| Crystal | System | Theory | Remark | net Bader charge of the aluminum atom in the ground state [e] | Bader charge on Al in the core-hole state, including the charge of the hole [e] |
|---|---|---|---|---|---|
| fluorinated α-Al2O3(0001), with 15.3 bridging F per nm² | surface Al atom (bonded to 3 O and 2 F; 1.2 Å below the adsorbate-free surface's top heavy atom) beside reacted SiH2 (turned into FH2Si (with F from the slab, on Al)), coverage 0.73 per nm² | r2SCAN on r2SCAN+rVV10 geometries | other products may be lower | 2.49 | 2.66 |